Computed values

gas-phase dissociative ionization e⁻ + Re(NMe2) → Re + NMe2⁺ (rearranged) + 2 e⁻
functional: CCSD(T)//ωB97X-D3(BJ)
remark: not checked against measurements
thermochemical threshold at 0 K: 7.85 eV

gas-phase dissociative electron attachment e⁻ + Ni(OH)(dmap) → Ni(OH) + dmap⁻, dmap: 1-dimethylamino-2-propoxo
functional: B2GP-PLYP-D3(BJ)//ωB97X-D3(BJ)
remark: not checked against measurements; spin-contaminated; an electronic state is unsure
thermochemical threshold at 0 K: 3.16 eV